Computed values

compound  symmetry  system  theory  remark  result
a free-standing (100) film of 6 cation layers cut from non-polar orthorhombic (Pbcn) Hf0.5Zr0.5O2  -  indexed on a 4.9 × 5.7 × 5.2 Å cell, Hf and Zr in alternate planes, bare  LDA on r²SCAN+rVV10 geometries  not checked against measurements  surface energy (mean of both faces) 2.06 J/m^2; energy measured from that of the bulk P21/c monoclinic structure 829.6 meV per cation; relative energy of the parent bulk polymorph, referenced to bulk monoclinic P21/c 194.4 meV per cation; absolute vacuum-level difference between the two surfaces 0.00 eV
unsupported (011) nanosheet comprising 8 cationic layers of orthorhombic Pca21-ZrO₂  -  polar axis c, in-plane lattice relaxed, with areas as cut, with 1 × (OH⁻ added on the positive face and H⁺ added on the negative face) per 38 Å² cell  r²SCAN+rVV10  not checked against measurements  surface energy (mean of both faces, relative to the crystal and free H2O at 0 K) 1.30 J/m^2; ΔE vs. bulk m-phase (P21/c) and free H₂O at 0 K 417.6 meV per cation; relative energy of the parent bulk polymorph, referenced to bulk monoclinic P21/c 34.8 meV per cation
a free-standing (111) film of 5 cation layers cut from cubic (Fm-3m) HfO2  -  in-plane lattice relaxed, with areas as cut, bare, held to its symmetry  one-shot HSE06 on r²SCAN+rVV10 orbitals and geometries  not checked against measurements; keeps its phase only while its symmetry is held  surface energy (mean of both faces) 0.85 J/m^2; energy measured from that of the bulk P21/c monoclinic structure 470.4 meV per cation
Rh₂Si(111)  Pnma  outer planes as cut: Rh/Si/Si/Rh at depths of 0.0/0.6/0.8/0.9 Å, axes: 5.5 × 3.9 × 7.4 Å  RPBE//rev-vdW-DF2  not checked against measurements  surface energy (at mid-range chemical potentials) 1.74 J/m^2
substrate-free brookite-type TiO₂ film ((001) orientation, 6 cation layers)  -  hkl in the 9.2 × 5.4 × 5.1 Å cell setting, 3 H₂O/50 Å² adsorbed on each face  LDA on r²SCAN+rVV10 geometries  the same calculation in r2SCAN+rVV10 missed its lab check  surface energy (mean of both faces, relative to the crystal and free H2O at 0 K) -0.20 J/m^2; ΔE_ads per H₂O vs. the bare slab (exothermic if negative) -1.585 eV
free-standing β-Ga₂O₃ (-201) slab (C2/m phase) with 6 cation layers  -  Miller indices referred to a 12.2 × 3.0 × 5.8 Å cell, 2×1 surface cell, 4 H₂O adsorbed per 45 Å² cell on each surface  r²SCAN on r²SCAN+rVV10 geometries  the same calculation in r2SCAN+rVV10 missed its lab check  surface energy (mean of both faces, relative to the crystal and free H2O at 0 K) -0.66 J/m^2; ΔE_ads per H₂O vs. the bare slab (exothermic if negative) -1.219 eV
CuAl(100)  C2/m  outer planes as cut: Cu/Cu/Al/Al at depths of 0.0/0.2/1.0/1.3 Å, axes: 12.1 × 4.1 × 6.9 Å  optB88-vdW//rev-vdW-DF2  not checked against measurements  surface energy (at mid-range chemical potentials) 1.91 J/m^2